DFT results

Y–Ga co-doped polar o-phase ZrO₂ (Pca2_1) with Y on 3.12% and Ga on 3.12% of cation sites, compensated by vacancies on 1.56% of O sites, relaxed lattice parameters and positions (zero stress), one Zr₃₀YGaO₆₃ SQS, no configurational averaging | hybrid DFT (HSE06) (remark: not checked against measurements) | Hill-averaged bulk modulus: 201 GPa | Hill shear modulus, GH: 97 GPa
monoclinic (P21/c) HfO2 with Sn on 37.5% of the cation sites, stress-free, one quasi-random Hf20Sn12O64 cell | r2SCAN+rVV10 (remark: not checked against measurements; the monoclinic phase is strongly distorted) | Hill-averaged bulk modulus: 102 GPa | Hill shear modulus, GH: 43 GPa
ZrO₂ with the monoclinic P21/c structure, Cr acceptors on 12.5% of the cation sublattice, O-site vacancies (3.12%) providing charge compensation, relaxed lattice parameters and positions (zero stress), one Zr₂₈Cr₄O₆₂ SQS, no configurational averaging | r2SCAN+rVV10 (remark: not checked against measurements) | Hill-averaged bulk modulus: 160 GPa | Hill shear modulus, GH: 90 GPa
Hf₀.₅Zr₀.₅O₂ (polar orthorhombic Pca2₁) doped with B on 12.5% of the cation sublattice and charge-balanced by vacancies on 3.12% of O sites, relaxed lattice parameters and positions (zero stress), one Hf₁₄Zr₁₄B₄O₆₂ SQS, no configurational averaging | DFT (LDA) (remark: not checked against measurements) | Hill-averaged bulk modulus: 183 GPa | Hill shear modulus, GH: 81 GPa
polar orthorhombic (Pca21) ZrO2 with N on 3.12% of the anion sites and H on 3.12% of the anion sites, stress-free, Zr32O60N2H2 cell | DFT (r2SCAN) (remark: not checked against measurements) | Hill-averaged bulk modulus: 208 GPa | Hill shear modulus, GH: 103 GPa
tetragonal ZrO₂:In,Nb (P42/nmc, 12.5% In and 12.5% Nb relative to all cations), relaxed lattice parameters and positions (zero stress), one Zr₂₄In₄Nb₄O₆₄ SQS, no configurational averaging | r2SCAN+rVV10 (remark: not checked against measurements) | Hill-averaged bulk modulus: 169 GPa | Hill shear modulus, GH: 55 GPa
polar orthorhombic (Pca21) ZrO2 with Si on 12.5% of the cation sites, with the dopants filling adjacent cation planes in turn, normal to the polar phase's a axis, stress-free, Zr28Si4O64 cell | hybrid DFT (HSE06) (remark: not checked against measurements) | Hill-averaged bulk modulus: 202 GPa | Hill shear modulus, GH: 91 GPa
nitrogen-doped HfO₂, monoclinic P21/c polymorph, 3.12% anion-site substitution, 1.56% of O sites vacant as compensation, no external stress, supercell composition Hf₃₂O₆₁N₂ | r2SCAN+rVV10 (remark: not checked against measurements) | Hill-averaged bulk modulus: 208 GPa | Hill shear modulus, GH: 104 GPa
Y–Ge co-doped polar o-phase ZrO₂ (Pca2_1) with Y on 6.25% and Ge on 3.12% of cation sites, compensated by vacancies on 1.56% of O sites, relaxed lattice parameters and positions (zero stress), one Zr₂₉Y₂GeO₆₃ SQS, no configurational averaging | DFT (LDA) (remark: not checked against measurements) | Hill-averaged bulk modulus: 209 GPa | Hill shear modulus, GH: 90 GPa
Hf₀.₅Zr₀.₅O₂, tetragonal, S.G. P42/nmc, N on 9.38% of anion sites, compensating O vacancies on 4.69% of O sites, relaxed lattice parameters and positions (zero stress), one Hf₁₆Zr₁₆O₅₅N₆ SQS, no configurational averaging | r2SCAN+rVV10 (remark: not checked against measurements) | Hill-averaged bulk modulus: 201 GPa | Hill shear modulus, GH: 78 GPa
ZrO₂ (polar orthorhombic Pca2₁) doped with Y on 18.8% of the cation sublattice and charge-balanced by vacancies on 4.69% of O sites, relaxed lattice parameters and positions (zero stress), one Zr₂₆Y₆O₆₁ SQS, no configurational averaging | r2SCAN+rVV10 (remark: not checked against measurements; the polar phase is strongly distorted; a more distorted form of the stress-free polar phase is lower) | Hill-averaged bulk modulus: 195 GPa | Hill shear modulus, GH: 81 GPa
HfO₂ (polar orthorhombic Pca2₁) doped with Mg on 9.38% of the cation sublattice and charge-balanced by vacancies on 4.69% of O sites, relaxed lattice parameters and positions (zero stress), one Hf₂₉Mg₃O₆₁ SQS, no configurational averaging | r2SCAN+rVV10 (remark: not checked against measurements; uncertain, as one strain is very soft) | Hill-averaged bulk modulus: 203 GPa | Hill shear modulus, GH: 90 GPa
Gd–Sc co-doped polar o-phase HfO₂ (Pca2_1) with Gd on 3.12% and Sc on 3.12% of cation sites, compensated by vacancies on 1.56% of O sites, relaxed lattice parameters and positions (zero stress), one Hf₃₀GdScO₆₃ SQS, no configurational averaging | hybrid DFT (HSE06) (remark: not checked against measurements) | Hill-averaged bulk modulus: 214 GPa | Hill shear modulus, GH: 110 GPa
polar orthorhombic (Pca21) ZrO2 with Gd on 12.5% of the cation sites and F on 6.25% of the anion sites, stress-free, one quasi-random Zr28Gd4O60F4 cell | r2SCAN+rVV10 (remark: not checked against measurements) | Hill-averaged bulk modulus: 203 GPa | Hill shear modulus, GH: 98 GPa
O-deficient orthorhombic Pca2_1 Hf₀.₇₅Zr₀.₂₅O₂ with uncompensated vacancies on 1.56% of the O sites, relaxed lattice parameters and positions (zero stress), one Hf₂₄Zr₈O₆₃ SQS, no configurational averaging | DFT-PBEsol (remark: not checked against measurements) | Hill-averaged bulk modulus: 213 GPa | Hill shear modulus, GH: 109 GPa
Hf₀.₅Zr₀.₅O₂ (Pca2₁) doped with Ge at 9.38% of the cation sublattice, relaxed lattice parameters and positions (zero stress), one Zr₁₅Hf₁₄Ge₃O₆₄ SQS, no configurational averaging | DFT-PBEsol (remark: not checked against measurements; uncertain, as one strain is very soft) | Hill-averaged bulk modulus: 190 GPa | Hill shear modulus, GH: 86 GPa
ZrO₂ (polar orthorhombic, No. 29) doped with Gd and Nb on 6.25% and 6.25% of the cation sites respectively, relaxed lattice parameters and positions (zero stress), one Zr₂₈Gd₂Nb₂O₆₄ SQS, no configurational averaging | DFT (LDA) (remark: not checked against measurements) | Hill-averaged bulk modulus: 218 GPa | Hill shear modulus, GH: 105 GPa
ZrO₂ (polar orthorhombic Pca2₁) doped with Sb on 12.5% of the cation sublattice and charge-balanced by vacancies on 3.12% of O sites, relaxed lattice parameters and positions (zero stress), one Zr₂₈Sb₄O₆₂ SQS, no configurational averaging | DFT-PBEsol (remark: not checked against measurements; uncertain, as one strain is very soft) | Hill-averaged bulk modulus: 162 GPa | Hill shear modulus, GH: 76 GPa
polar orthorhombic (Pca21) Hf0.5Zr0.5O2 with Sn on 6.25% of the cation sites, stress-free, one quasi-random Hf15Zr15Sn2O64 cell | DFT (LDA) (remark: not checked against measurements) | Hill-averaged bulk modulus: 223 GPa | Hill shear modulus, GH: 113 GPa
polar orthorhombic (Pca21) ZrO2 with uncompensated vacancies on 4.69% of the O sites, stress-free, Zr32O61 cell | DFT (LDA) (remark: not checked against measurements) | Hill-averaged bulk modulus: 204 GPa | Hill shear modulus, GH: 104 GPa
gadolinium and niobium co-doped ZrO₂, monoclinic P21/c polymorph, 3.12% and 3.12% of cation sites respectively, relaxed lattice parameters and positions (zero stress), one Zr₃₀GdNbO₆₄ SQS, no configurational averaging | r2SCAN+rVV10 (remark: not checked against measurements) | Hill-averaged bulk modulus: 163 GPa | Hill shear modulus, GH: 92 GPa
tetragonal HfO₂:Sc,Nb (P42/nmc, 12.5% Sc and 12.5% Nb relative to all cations), relaxed lattice parameters and positions (zero stress), one Hf₂₄Sc₄Nb₄O₆₄ SQS, no configurational averaging | r2SCAN+rVV10 (remark: not checked against measurements; the tetragonal cell is distorted, and is tetragonal only on average) | Hill-averaged bulk modulus: 186 GPa | Hill shear modulus, GH: 39 GPa
m-HfO₂ (P21/c) with Ce on 6.25% of cation sites, layered dopant ordering in contiguous cation planes normal to the polar-phase c axis, no external stress, supercell composition Hf₃₀Ce₂O₆₄ | r2SCAN+rVV10 (remark: not checked against measurements) | Hill-averaged bulk modulus: 177 GPa | Hill shear modulus, GH: 98 GPa
tetragonal (P42/nmc) HfO2 with Y on 12.5% of the cation sites and compensating vacancies on 3.12% of the O sites, with the dopants filling adjacent cation planes in turn, normal to the polar phase's a axis, stress-free, Hf28Y4O62 cell | r2SCAN+rVV10 (remark: not checked against measurements; the tetragonal cell is distorted, and is tetragonal only on average) | Hill-averaged bulk modulus: 214 GPa | Hill shear modulus, GH: 87 GPa